First-principles data

DFT-PBE run on Cd4Mn2Se3Te3 (Pm), -2.4% biaxial strain in the (001) plane finished: largest single-site spin moment (m_max) = 4.298 μB, strain energy per atom = 8.430 meV atom⁻¹, average in-plane stress (tensile positive) = -1.792 GPa
PBEsol+D3(BJ) run on CaMg2AsBi (P3m1, trigonal) finished: electron effective mass = 0.07 mₑ